Compound	Space group	System	Functional	Remark	Result
Ti$_4$Ag$_3$Au$_5$	I4mm, tetragonal	I4mm ordering, 30% unlike pairs	r2SCAN	-	density of states within about 0.4 eV of the Fermi level 0.403 states/eV per atom; energy relative to the Imm2 order 66.59 meV/atom
Ti4Mn3Rh	P4/mmm	-	rSCAN	-	volume 13 Å³ per atom
CuFeBr$_2$I$_2$	P1, triclinic	+2% (001) biaxial strain, out-of-plane dimension fixed	PBEsol	-	computed band gap 0.5 eV
Si$_2$H$_7$NS	Cc, monoclinic	-	r2SCAN+rVV10	-	lattice constant a 6.166 Å; lattice constant b 10.51 Å; lattice constant c 8.391 Å; density 1.388 g/cm³; mean distance to the nearest neighbour 1.376 Å; β of the conventional cell 105.9 °
AuInS$_2$	P4$_2$/m, tetragonal	-	r2SCAN	doubtful: it relaxed to a cell whose proportions differ from the given one's by over 8%	volume 30 Å³ per atom
TlInB$_2$O$_6$	R$\bar{3}$, rhombohedral	(11$\bar{2}$0) in-plane biaxial strain of -1%	PBEsol	-	mean electron effective mass 0.44 electron masses
Hf$_2$TiCrN$_4$	Pmm2, orthorhombic	(100) in-plane biaxial strain of +0.8%	r2SCAN	-	density of states within about 0.2 eV of the Fermi level 0.359 states/eV per atom; spin polarisation near the Fermi level -2.24 %; largest spin moment on one atom 2.776 μB
TaPtS4	P2/m	-	rev-vdW-DF2	-	volume 20 Å³ per atom
CsNaMgPb	Ama2, orthorhombic	under uniaxial strain of -0.75% in the [001] direction	HSE06	-	computed band gap 0.0 eV
KLaTi$_2$O$_6$	Amm2, orthorhombic	-	BLYP	doubtful: it includes the strain energy of another functional's geometry	formation energy -3.2 eV per atom
ordered InSe$_{0.5}$S$_{0.5}$	R3m, rhombohedral	-	PBEsol+D3	-	bulk modulus 35 GPa
ZrIn$_3$	I4/mmm, tetragonal	-	PBEsol	-	density of states within about 0.2 eV of the Fermi level 0.356 states/eV per atom; mean Fermi velocity 6.293 10⁵ m/s; shear modulus (Hill average) 55.13 GPa; Young's modulus (Hill average) 136.8 GPa; elastic constant C11 145.9 GPa; elastic constant C12 80.58 GPa